HISS gives Ga4Co3Mn [P4/mmm, No. 123] (+2% uniaxial deformation along [001]) a calculated bandgap energy of 0.0 eV.
r2SCAN+D3(BJ) gives Zn4W2Ti5Sc [I4/mmm, No. 139] a DOS near E_F (about ±0.4 eV) of 0.788 states/eV per atom, a spin polarisation of the electronic states near the Fermi level of -4.12 % and a maximum local spin moment of 1.004 μB.
r²SCAN gives magnesium acetylide (MgC2) [C2/m, No. 12] a calculated lowest direct bandgap of 4.030 eV.
MACE-MPA-0 (machine-learned potential) predicts that Al3Ga2As5 [R3m] has a shear modulus (VRH average) of 34.47 GPa, a Hill-averaged Young's modulus of 89.94 GPa, an elastic stiffness c11 of 133.2 GPa, an elastic stiffness c12 of 55.04 GPa, an elastic stiffness c13 of 43.51 GPa and an elastic stiffness c33 of 139.3 GPa.
HSE06+D3(BJ) gives TaZrSeTe3 [P3m1, No. 156] a min. optical phonon freq. at Γ (imag. as negative) of 36.45 cm^-1.
HSE gives RbGdIn2I6 [R3] (remark: without LO-TO splitting) a maximum zone-center phonon frequency (no LO-TO splitting) of 124 cm^-1.
LDA gives AlCu2Nb [P6_3/mmc, No. 194] a DOS near E_F (about ±0.2 eV) of 0.324 states/eV per atom.
optB88-vdW predicts that ordered Ge2.5Si1.5C3 [Cm, No. 8] (remark: doubtful: it includes the strain energy of another functional's geometry) has a formation enthalpy of 0.4 eV/atom.
When Ca(Al0.5Ta0.5)O3 (alloy, perovskite, P21/c) is measured, the static permittivity is 20 (ceramic, microwave frequency). r²SCAN predicts that TaAlCa2O6 [R-3, No. 148] has a static dielectric constant κ of 35.
SevenNet-0 (machine-learned potential) gives Rh5Ta3 [Cmmm, No. 65] a formation enthalpy of -0.6 eV/atom.
r²SCAN gives CrCu5 [Cmmm] a net spin moment of 0.0 Bohr magnetons per atom.
M06-HF predicts that Al6GaBN8 [P-4m2, No. 115] ((001) in-plane biaxial strain of +1%) has a calculated bandgap energy of 9.8 eV.
GGA-PBEsol gives TiAg4Te4 [I-42m, No. 121] an average volume per atom of 28 A^3/atom.
GGA-PBEsol gives Ba2F5 [Ibam, No. 72] a formation enthalpy of -3.3 eV/atom.
r²SCAN gives Bi2CdSr2 [Cmc2_1, No. 36] an effective mass of electrons of 0.05 m_e.
MACE-MPA-0 (machine-learned potential) gives IrCo3 [P-6m2, No. 187] a frequency of the highest optical mode at Γ in the computed cell of 241.0 cm^-1.
r²SCAN predicts that Zn2Hg3S4Te [R3m, No. 160] (lattice fixed to that of Cd3Zn2S4Te) (remark: without LO-TO splitting) has a maximum zone-center phonon frequency (no LO-TO splitting) of 332 cm^-1.
GGA-PBEsol gives AgCo3C [Pm-3m, No. 221] a compression modulus of 235 GPa.
DD-RSH-CAM gives orthorhombic silicon disulfide (+1.5% uniaxial deformation along [100]) a calculated lowest direct bandgap of 5.668 eV.
GGA-PBEsol predicts that SrHfPd2 [P4/mmm] has a formation enthalpy of -0.6 eV/atom.
GGA-PBEsol gives V2TaMoGe2 [P4mm, No. 99] a DOS near E_F (about ±0.2 eV) of 0.751 states/eV per atom, a polarization-averaged intraband plasma energy of 3.795 eV, an intraband plasma energy for polarisation parallel to the basal plane of 4.067 eV, an intraband plasma energy for polarisation parallel to the c axis of 3.182 eV, a (ρλ)_avg over directions of 10.58 10⁻¹⁶ Ω m² and a product of resistivity and electron mean free path in the ab plane of 9.534 10⁻¹⁶ Ω m².
HISS+SOC predicts that Al2InNP2 [Imm2, No. 44] has a calculated lowest direct bandgap of 2.218 eV.
LDA gives ZrYP2 [R-3m, No. 166] a calculated bandgap energy of 0.0 eV.
DD-r2SCANH predicts that HgCaC4N4S4 [I-4] has a calculated lowest direct bandgap of 4.731 eV.